Calculated properties

HSE06 ΔSCF on r2SCAN+rVV10 geometries predicts that an O atom (bonded to C and Hf, and to Si of the surface) of intact adsorbed Hf(MeCp)2Me(OMe) on amorphous SiO2 with 4.1 F per nm² (coverage 0.69 per nm²) (remark: its lab check passed, but had no case like this; one small patch, and a learned potential made the glass; the surface is metastable, as it has a lower form; partly dissociated, with a bond stretched by over 18%) has a binding energy Eb of the oxygen 1s level with respect to the vacuum level of the surface without adsorbates (calibrated to one measured line) of 538.60 eV and a XPS chemical shift of O 1s from the substrate component of -0.20 eV.